Calculated properties

When MoRu7 [P-6m2] (at 300 K) is calculated with r2SCAN, the median free path of the heat carriers is 37 nm, the median group speed of heat-conducting phonon modes is 2.7 km/s and the median relaxation time of heat-carrying phonons is 15 ps.

We ran r²SCAN+rVV10 on CdIn2SiAs4 [I-42m] (at 300 K) and found that its median free path of the heat carriers is 200 nm, its median group speed of heat-conducting phonon modes is 2.2 km/s and its median relaxation time of heat-carrying phonons is 85 ps.

We ran r²SCAN+rVV10 on InGeS3 [C2/m] (600 K) and found that its median free path of the heat carriers is 5.1 nm, its median group speed of heat-conducting phonon modes is 2.1 km/s and its median relaxation time of heat-carrying phonons is 2.1 ps.

We ran r2SCAN on CdSnGeAsP [P1] (600 K) and found that its median free path of the heat carriers is 15 nm, its median group speed of heat-conducting phonon modes is 1.9 km/s and its median relaxation time of heat-carrying phonons is 7.6 ps.

We ran r²SCAN+U on ZnFeAlO4 [Imma] (300 K) and found that its median free path of the heat carriers is 130 nm, its median group speed of heat-conducting phonon modes is 4.1 km/s and its median relaxation time of heat-carrying phonons is 28 ps.

We ran r2SCAN on TbBi2O4Cl [P4/mmm] (600 K) and found that its median free path of the heat carriers is 12 nm, its median group speed of heat-conducting phonon modes is 2.2 km/s and its median relaxation time of heat-carrying phonons is 5.9 ps.

We ran r²SCAN+rVV10 on AlSiS [R-3m] (600 K) and found that its median free path of the heat carriers is 34 nm, its median group speed of heat-conducting phonon modes is 3.3 km/s and its median relaxation time of heat-carrying phonons is 9.4 ps.

We ran r²SCAN+rVV10 on PrTbYb2S6 [P21/m] (600 K) and found that its median free path of the heat carriers is 24 nm, its median group speed of heat-conducting phonon modes is 2.1 km/s and its median relaxation time of heat-carrying phonons is 9.3 ps.